First-principles data

Pm1 Sn3 U1 (space group Pmma); r2SCAN; E_form: -0.54 eV per atom
Mn2 Ni1 Te4 (space group P21/c); r2SCAN+rVV10; E_form: -0.34 eV per atom
O5 Pr1 Sc1 Si1 (space group C2/c); r2SCAN; volume per atom: 13.2 Å³/atom
Au1 F6 Hf1 In1 (space group Fmmm); r2SCAN; density: 7.24 g/cm³; energy above the convex hull of competing phases: 149 meV per atom; cohesive energy (E_coh): 4.91 eV per atom; electronic density of states at the Fermi level N(EF): 0.04 per eV per atom
Cr3 N1 Zn2 (space group P4132); PBEsol; E_form: -0.22 eV per atom
Au3 In2 Pd1 Ti2 (space group P-4m2); r2SCAN (remark: the magnetic order is undecided); largest atomic magnetic moment: 0.32 μB; saturation magnetisation μ_0M_s: 0.00 T; unsigned degree of spin polarisation at EF: 0.00 %; energy of the lowest non-ferromagnetic order relative to the ferromagnetic state: 0.0 meV per magnetic atom
In1 O5 Ru1 Sr1 (space group P21/c); r2SCAN; total magnetic moment per atom: 0.00 μB per atom
Fe1 Hf2 Nb1 (space group P4/nmm); r2SCAN; E_form: -0.01 eV per atom
Cu1 Mg2 Ni1 O4 (space group Imma); HSE06; total magnetic moment per atom: 0.38 μB per atom
CaSiO3 (space group R-3); r2SCAN; E_form: -3.02 eV per atom; vs measured: CaSiO3 (wollastonite, P-1): formation enthalpy -1630 kJ/mol (298 K, derived from reaction equilibria, phase equilibrium experiments)
ScTeI7 (space group P-1); r2SCAN+rVV10; density: 4.90 g/cm³; energy above the convex hull of competing phases: 3 meV per atom; cohesive energy (E_coh): 2.58 eV per atom
Fe1 Li2 O3 (space group Cmc21); r2SCAN+U; E_form: -1.74 eV per atom